gaseous BClF2 by ωB97X-D3(BJ) → permanent dipole moment 0.26 D
gas-phase reaction Co(iPr-amd)2 → CoH(iPr-amd) + CH3CH(CH3)NC(CH3)NC(CH3)CH3, iPr-amd: N,N'-diisopropylacetamidinate by RPBE//PBE0-D3(BJ) (remark: the same calculation in ωB97M-V missed its lab check on main-group barriers; the saddle lies below the separated products) → ΔH‡(298 K), single step 159.3 kJ mol⁻¹
the gas-phase reaction SiEt(OMe)3 → SiH(OMe)3 + C2H4 by CCSD(T)//PBE0-D3(BJ) (remark: not checked against measurements) → one-step activation enthalpy at 298 K 350.4 kJ mol⁻¹
OH⁻-induced splitting of the Si–Si linkage in Si(SiH₃)(OH)₂-SiH₃ (a molecular model of silicon) in water with N(CH₃)₄⁺ present, associative reaction path, 1 M etchant as a preformed complex, 3 added explicit waters by r2SCAN-D4/SMD//B3LYP-D4 (remark: this method missed its lab check; the change with temperature is unreliable) → log10 of the reaction rate per bond in 1/s from the Eyring equation at 80 °C with the preassociated etchant complex at 1 M 4.0
(2×1) structure of the clean Si₀.₇₅Ge₀.₂₅(001) surface, reaction Si2H6(g) → Si2H5* + H* (dissociative adsorption) at the two atoms of one dimer (bare Si and bare Si), 2.41 nm² surface cell by RPBE//r2SCAN+rVV10 (remark: r2SCAN+rVV10 missed its lab check on barriers; one random arrangement of the alloy) → activation energy from the adsorbed state 0.18 eV, ETS − E(separated reactants) 0.33 eV, reverse activation energy 1.87 eV, energetic span δE, max(Ej − Ei) with state j after state i 0.33 eV
amorphous mixed oxide of indium, gallium and zinc in the atomic proportions 1:2:1, Ga atom (bonded to 5 O; to 4 O without the defect; 2.33 Å from the defect) at interstitial H (charge -1; as a hydroxyl; nearest metals Ga at 2.3 Å, In at 2.4 Å, Ga at 2.6 Å, Zn at 2.6 Å and In at 2.6 Å) by LAK on r2SCAN geometries (remark: such values missed their lab check; a learned potential made the glass; metals trap two of the electrons, and in HSE06 such forms are almost never as stable as charge +1; includes a lasting rearrangement of the glass) → gallium-71 quadrupolar coupling C_Q 15.7 MHz
pyridine adsorbed on a free monolayer of WS2, adsorbed as the whole molecule, 0.72 per square nanometre by RPBE-D3//r2SCAN+rVV10 (remark: not checked against measurements) → binding energy to the surface (negative if bound) -0.52 eV
HfO2/SiO2 on Si(001), Si atom (bonded to 1 H at 1.49 Å, 2 O at 1.62 to 1.63 Å and 1 Si at 2.37 Å; bonded to the added H; 0.1 Å into the Si from the Si/SiO2 interface at the channel's upper face) at interstitial H (charge 0; spin moment 1 μB; 0.2 Å into the Si from the Si/SiO2 interface at the channel's upper face) in a stack by PBEsol ΔSCF on HSE06 geometries (remark: atoms' shifts narrowly missed their lab check; one small model of the interface; the frozen core made Si's shifts 12% too large in test molecules) → initial-state term of ΔEB(Si 2p) relative to the same atom in the defect-free model -0.27 eV, ΔEB^final(Si 2p), screening term only, vs. the same atom without the defect 0.22 eV
(101)-oriented alpha-cristobalite SiO₂ with 4.9 Q3 Si-OH surface sites per nm², band of the antisymmetric C-H stretch of CH3 bonded to N (the lower in wavenumber of 2 such; 5 modes per cell) at the reacting site before the step O-Hf(C5H5)(NMe2)2* → O-HfH(C5H5)(NMe2)* + MeN=CH2 (earlier: HfCp(NMe2)3 binds at O-H and loses NMe2 as HNMe2), cell area 1.6 nm² by rev-vdW-DF2 (remark: such values missed their lab check in r2SCAN+rVV10) → ω_harm (intensity-weighted mean) 2922 1/cm
gas-phase dissociation OSiMe3 → SiMe3 + O, parent molecule: trimethylsiloxyl radical by ωB97M-V//ωB97X-D3(BJ) (remark: not checked against measurements) → bond strength (BDE, 0 K) 5.06 eV
the gas-phase ion-pair formation e⁻ + MoCp2H2 → MoCpH2⁺ (rearranged) + Cp⁻ + e⁻ by r2SCAN-D4//ωB97X-D3(BJ) (remark: not checked against measurements) → thermodynamic energy threshold E_thr at 0 K 9.82 eV
reaction CHCHCHCHCHO* + O* → CCHCHCHCHO* + OH* on the Ni(111) surface by RPBE//rev-vdW-DF2 → reaction barrier referenced to the separately adsorbed reactants 1.36 eV